Si with 1.3×10¹⁴ cm⁻³ As at −0.4% strain was studied in VASP (r2SCAN), where its binding energy equals 39.3 meV, its rms radius equals 2.89 nm and its freeze-out temperature equals 51.1 K. Within VASP (r2SCAN), Si-doped GaAs (1×10¹³ cm⁻³) under +0.44% strain is found to have a binding energy of 24.0 meV, a rms radius of 3.97 nm and a freeze-out temperature of 31.9 K. Within effective-mass theory with HSE06 parameters and dopant level, Mg-doped GaP (4×10¹³ cm⁻³) under +0.42% strain is found to have a binding energy of 45.4 meV and a rms radius of 2.49 nm. GaP doped with 1 × 10¹⁷ cm⁻³ cadmium at a strain of +0.5% was studied in effective-mass theory with HSE06 parameters and dopant level, where its binding energy equals 62.1 meV and its rms radius equals 1.91 nm. Mg-doped InP (3×10¹³ cm⁻³) under −0.165% strain was studied in VASP (r2SCAN), where its binding energy equals 36.5 meV, its rms radius equals 2.92 nm and its freeze-out temperature equals 45.8 K. +0.6%-strained GaAs with Ge impurities at a density of 7.5×10¹⁴ cm⁻³ was studied in VASP (r2SCAN), where its binding energy equals 24.7 meV, its rms radius equals 3.82 nm and its freeze-out temperature equals 54.3 K.